gaseous BF2Br, name: bromodifluoroborane; ωB97X-D3(BJ); stockholder (Hirshfeld) charge on B 0.32 e; charge on each fluorine atom by Hirshfeld partitioning -0.14 e; stockholder (Hirshfeld) charge on Br -0.04 e
gaseous BH2⁻, triplet, anion of: boron dihydride; ωB97X-D3(BJ) (remark: a ground state's spin is unsure); stockholder (Hirshfeld) charge on B -0.68 e; charge on each hydrogen atom by Hirshfeld partitioning -0.16 e; net Hirshfeld spin population at the B site 1.74; Hirshfeld atomic spin population of each H 0.13
gaseous BCl2(NSi2H6)⁺, doublet, cation of: dichloro(disilylamino)borane; ωB97X-D3(BJ); stockholder (Hirshfeld) charge on B 0.22 e; charge on each chlorine atom by Hirshfeld partitioning 0.07 e; Hirshfeld charge on the disilylamido ligand 0.65 e; net Hirshfeld spin population at the B site 0.03; Hirshfeld atomic spin population of each Cl 0.05; Hirshfeld spin population on the disilylamido ligand 0.87
gaseous B(CF3)Cl2, name: dichloro(trifluoromethyl)borane; ωB97X-D3(BJ); stockholder (Hirshfeld) charge on B 0.15 e; total Hirshfeld charge of the CF₃ fragment -0.12 e; charge on each chlorine atom by Hirshfeld partitioning -0.02 e
gaseous BF3(thf)⁺, doublet, in loosely held pieces, cation of: trifluoro(tetrahydrofuran)boron; ωB97X-D3(BJ); stockholder (Hirshfeld) charge on B 0.45 e; lowest Hirshfeld partial charge on any F atom -0.14 e; most positive Hirshfeld charge on a single F atom -0.11 e; net Hirshfeld spin population at the B site 0.00; Hirshfeld atomic spin population of each F 0.00
gaseous BEtCl⁺, singlet, cation of: chloro(ethyl)boron; ωB97X-D3(BJ); stockholder (Hirshfeld) charge on B 0.45 e; charge on the ethyl moiety from Hirshfeld population analysis 0.28 e; stockholder (Hirshfeld) charge on Cl 0.27 e
gaseous BFBr2, name: dibromofluoroborane; ωB97X-D3(BJ); stockholder (Hirshfeld) charge on B 0.20 e; stockholder (Hirshfeld) charge on F -0.13 e; charge on each bromine atom by Hirshfeld partitioning -0.04 e
gaseous BOCl⁻, doublet, anion of: chlorooxoboron; ωB97X-D3(BJ); stockholder (Hirshfeld) charge on B -0.11 e; stockholder (Hirshfeld) charge on O -0.53 e; stockholder (Hirshfeld) charge on Cl -0.36 e; net Hirshfeld spin population at the B site 0.68; net Hirshfeld spin population at the O site 0.11; net Hirshfeld spin population at the Cl site 0.21